Calculated properties

A surface Zn atom (bonded to 3 O, and to S of the adsorbate; 1.4 Å below the adsorbate-free surface's top heavy atom) beside intact adsorbed H2S on hydroxyl-covered wurtzite-type ZnO(0001) bearing 5.6 bridge-bonded OH groups per square nanometer (coverage 0.92 per nm²) was studied in r2SCAN ΔSCF on r2SCAN+rVV10 geometries (remark: its lab check passed, but had no case like this; the slab has an unscreened polarization field; the slab's own field lowers the top's lines by roughly 0.2 eV against the substrate's; at best metastable, as a reacted form is lower; a bond of the surface opens), where its Zn 2p3/2 relative binding energy (substrate line set to zero) equals 0.45 eV and its initial-state contribution to the Zn 2p3/2 core-level shift relative to the substrate peak equals 0.52 eV.